PdCu (C2/m, No. 12); DFT (PBEsol); density of states within about 0.2 eV of the Fermi level 0.594 states/eV per atom; mean Fermi velocity 3.993 10⁵ m/s
Hf2Ti3N4 (P-3m1, No. 164); OFR2; density of states within about 0.2 eV of the Fermi level 0.453 states/eV per atom
NiAs-type scandium monotelluride, uniaxial ε_[1-100] = +2%, ε⊥ = 0; DFT-LDA; density of states within about 0.2 eV of the Fermi level 0.808 states/eV per atom; energy relative to the unstrained cell 3.359 meV/atom; uniaxial stress, positive in tension 2.023 GPa
YZn2Ge (P4/mmm, No. 123); hybrid DFT (HSE06); density of states within about 0.2 eV of the Fermi level 0.235 states/eV per atom; mean Fermi velocity 10.70 10⁵ m/s; shear modulus (Hill average) 52.26 GPa; Young's modulus (Hill average) 126.4 GPa; elastic constant C11 145.6 GPa; elastic constant C12 60.94 GPa
Nb3MoAl2C2 (P3m1, No. 156); hybrid DFT (HSE06); density of states within about 0.2 eV of the Fermi level 0.308 states/eV per atom
SrMgPdSi2 (I-4m2, No. 119); hybrid DFT (HSE06); density of states within about 0.2 eV of the Fermi level 0.255 states/eV per atom
L12 CoPt3, biaxial ε∥ = +1.5%, (001) plane; DFT (PBEsol); density of states within about 0.2 eV of the Fermi level 1.397 states/eV per atom; mean Fermi velocity 3.144 10⁵ m/s; spin polarisation near the Fermi level -40.33 %; largest spin moment on one atom 1.972 μB; energy relative to the unstrained cell 6.284 meV/atom; mean in-plane stress, positive in tension 4.598 GPa; vs observed: unstrained CoPt3 (Cu3Au type, Pm-3m): ordered moment 1.64 μB (for Co, atomically ordered)
TiSeTe (P-3m1, No. 164); DFT-LDA; density of states within about 0.2 eV of the Fermi level 0.464 states/eV per atom
NbMoSSe3 (P3m1, No. 156); DFT (PBEsol); density of states within about 0.2 eV of the Fermi level 0.461 states/eV per atom
SnSiP2 (I-42d, No. 122), in the unit cell of ZnSiP2; vdW-DF2; density of states within about 0.2 eV of the Fermi level 0.477 states/eV per atom
HfWCu (P4/nmm, No. 129); AM05; density of states within about 0.2 eV of the Fermi level 0.457 states/eV per atom
Hf2S3Te (P3m1); r²SCAN+rVV10; density of states within about 0.2 eV of the Fermi level 0.200 states/eV per atom